Simulation summary

low-density a-InGaZnO4 (ρ = 5.24 g/cm³), O atom (bonded to 2 In and 1 Zn; 3.57 Å from the defect) at an O vacancy (charge +2; the missing O was bonded to 1 In, 1 Ga and 1 Zn; nearest metals In at 2.3 Å, Zn at 2.4 Å, Ga at 2.8 Å, In at 3.1 Å and Ga at 3.4 Å); r2SCAN meta-GGA (remark: not checked against measurements; a learned potential made the glass; without the cell's charged background, about 0.2 eV higher per unit of positive charge; with the core hole its sign may differ); initial-state oxygen 1s core-electron binding energy minus its mean value in the film without defects: 0.36 eV; defect-induced initial-state shift in the O 1s binding energy of the same atom: 0.17 eV